Computed values

compound; symmetry; system; theory; remark; result; measured
ScHBrI; P3m1; -; rev-vdW-DF2; -; volume 21 Å³/atom; -
ordered Hg0.25Zn0.75S0.5Se0.5; Pmm2; -; DFT (LDA); -; volume 21 Å³/atom; -
Pt5NiPd4; P4/mmm; on the lattice of Pt5NiCu4; DFT-PBEsol; -; net magnetic moment 0.0 μB/atom; -
Cr3Co; Pm-3n; uniaxial strain ∥ [001]: +1.6%, transverse dimensions constant; DFT-r2SCAN; -; net magnetic moment 0.7 μB/atom; -
Mg4CdHgS6; P1; on the lattice of Mg4CdHgSe6; B3LYP; -; computed band gap 2.8 eV; -
α-B2O3; P3121; started as P31; DFT (LDA); doubtful: it includes the strain energy of another functional's geometry; formation energy -2.7 eV/atom; formation enthalpy -1272.8 kJ/mol, or -2.6383 eV/atom (α (hexagonal), single crystal)
Ti2ZnGa3; Cmmm; uniaxial [100] strain of -1.5%; HISS; -; computed band gap 0.0 eV; -
Fe6BGe2; P-62m; -; DFT (LDA); -; "density of states within about 0.2 eV of the Fermi level 0.743 states/eV per atom; spin polarisation near the Fermi level -36.81 %; largest spin moment on one atom 2.107 μB"; -
KCdCrBr6; P312; biaxial ε_∥ = +0.5%, (0001) plane; SCAN; -; net magnetic moment 0.3 μB/atom; -
Sr2AuP; R3m; -; DFT-HSE06; -; volume 32 Å³/atom; -
BaMgAuSi2; I-4m2; -; DFT-PBEsol; without LO-TO splitting; highest zone-center phonon frequency 355 cm-1; -
ordered Ta0.5Nb0.5Mo6; R-3; under biaxial strain of +1.5% in the (0001) plane, other dimensions fixed; DFT-PBEsol; -; computed band gap 0.0 eV; -
YSc3In2N6; Amm2; under biaxial strain of -3.6% in the (001) plane, other dimensions fixed; DFT-r2SCAN; -; "energy relative to the unstrained cell 52.99 meV/atom; mean in-plane stress, positive in tension -20.33 GPa"; -
C8H7Cl4N2O2; P2_1/m; at p = 3 GPa; r²SCAN+rVV10; -; density of states within about 0.4 eV of the Fermi level 0.038 states/eV per atom; -
CaTl2Se2O8; R-3m; -; DFT-HSE06; -; computed smallest direct gap 5.633 eV; -
RePdO4; P2_1/c; -; SOGGA11; -; density of states within about 0.4 eV of the Fermi level 0.468 states/eV per atom; -
Nb2S3Te; -; sheet; DFT (LDA); doubtful; work function 5.9 eV; -
YNiLi; Pmma; on the lattice of YNiCu; WC; -; density of states within about 0.2 eV of the Fermi level 0.683 states/eV per atom; -
TaAl2; P6_422; -; PET-OMat-S (machine-learned potential); -; volume 17 Å³/atom; -
Cr2Rh5Pt; I4/mmm; -; PET-OMat-S (machine-learned potential); -; "shear modulus (Hill average) 142.4 GPa; Young's modulus (Hill average) 350.2 GPa; elastic constant C11 424.1 GPa; elastic constant C12 73.47 GPa; elastic constant C13 149.2 GPa; elastic constant C33 350.1 GPa"; -
Dy3Ag3Si2Ge; P-62m; -; MACE-MPA-0 (machine-learned potential); -; volume 20 Å³/atom; -
Pb2Zn3S5; R3m; at 3 GPa; DFT-HSE06; -; computed smallest direct gap 1.687 eV; -
PdCdCu3; C2/c; -; MACE-MPA-0 (machine-learned potential); without LO-TO splitting; highest zone-center phonon frequency 214 cm-1; -
Y2Ni2Zn; Immm; -; DFT-PBEsol; -; volume 18 Å³/atom; -
Ti10Mn8FeCo; I4/mmm; -; MACE-MPA-0 (machine-learned potential); -; formation energy -0.3 eV/atom; -
indium(I) selenide (In2Se); P6_3/mmc; at p = 4 GPa; DFT-HSE06; -; density of states within about 0.2 eV of the Fermi level 0.321 states/eV per atom; -
ordered TiP0.5Sb0.5; P6_3/mmc; uniaxial [11-20] strain of +1%; DFT-HSE06; -; computed band gap 0.0 eV; -
Sb3Se3O2; I4/mmm; -; MACE-MPA-0+D3(BJ) (machine-learned potential); -; volume 21 Å³/atom; -
Na4AgI5; R-3m; -; DFT-PBEsol; -; mean electron effective mass 0.26 m_e; -
magnesium orthostannate (Mg2SnO4); P-3m1; -; DFT-PBEsol; -; "lowest optical phonon at the zone centre (negative if imaginary) -44.57 cm⁻¹; mean electronic relative permittivity 3.740; long-wavelength refractive index (mean over directions) 1.934; birefringence (extraordinary less ordinary index) 0.096"; -
NaLiHfTeO6; R3; -; mBJ; -; mean electron effective mass 0.97 m_e; -
Sc2PSbO8; Cmmm; -; DFT-r2SCAN; -; computed band gap 1.7 eV; -